First-principles data

At the LDA (VWN) level, rhombohedral AlInSc2N4 (R-3m) shows a computed min. direct gap of 1.995 eV. According to DFT-PBEsol, L10 NiCu (P4/mmm) has a volume of 10.8 Å3/atom. According to DFT-PBEsol, tetragonal Nb2ZrPb3O9 (P4/mmm) ((001) plane strained biaxially by +2%) has a density of states within about 0.4 eV of the Fermi energy of 0.315 states/eV per atom, a total energy per atom referenced to zero strain of 11.65 meV per atom and an average in-plane stress (tensile positive) of 6.936 GPa. According to DFT-PBE, trigonal TiTa2C3 (P-3m1) (using the Ta2VC3 cell parameters) has a computed energy band gap of 0.00 eV. At the PET-OMat-S (machine-learned potential) level, rhombohedral SnSi6C7 (R3m) (at p = 8 GPa) shows a volume of 10.8 Å3/atom. In the lab, InN (P63mc) shows a band gap of 0.7 eV (approximate). According to LAK, B1 indium(III) nitride has a computed energy band gap of 0.54 eV. According to DFT-PBEsol, hexagonal Al2Ni7Ge2 (P-6m2) ((0001) plane strained biaxially by -0.75%) has a volume of 11.8 Å3/atom. At the DFT-PBEsol level, orthorhombic Ti2ZrBa3O9 (Cmm2) ((100) plane strained biaxially by +0.8%) shows a first-shell Ba bond distance (max.) of 3.003 Å and an out-of-plane strain ε⊥ for the (100) orientation of -0.454 %. At the r2SCAN+rVV10 level, trigonal ZrHfBa2Te6 (P-3m1) shows a density of states within about 0.2 eV of the Fermi energy of 0.303 states/eV per atom. According to WC, γ-MgH2 (Pbcn) has a ΔE relative to the rutile structure of -3.88 meV per atom. According to PBE+SOC, orthorhombic TaZrSi4 (F222) has a density of states within about 0.2 eV of the Fermi energy of 0.214 states/eV per atom. At the DFT-r2SCAN level, monoclinic HfGeSi4N8 (Pm) shows a computed energy band gap of 3.31 eV. At the DFT-PBEsol level, HfTa2 (Fd-3m) (on the lattice of HfV2) shows a density of states within about 0.2 eV of the Fermi energy of 1.310 states/eV per atom. At the DFT-PBE level, monoclinic GaCuSSe (Cc) shows an effective mass of electrons of 0.09 m_0. At the EAM (force field) level, face-centered cubic cobalt metal ((001) plane strained biaxially by -2.4%) shows a total energy per atom referenced to zero strain of 11.67 meV per atom and an average in-plane stress (tensile positive) of -7.294 GPa. According to PBE+D3(BJ), orthorhombic ZrHf2SiSe8 (Amm2) (at p = 1 GPa) has a first-shell Hf bond distance (max.) of 2.764 Å and a relative change in volume ΔV/V0 of -3.115 %.